Simulation summary

PET-MAD-S 1.6+D3(BJ) (machine-learned potential) run on Ga8Sb5As3 [I-4m2] finished: formation energy referenced to the F-43m phases of GaAs and GaSb = 25.16 meV/atom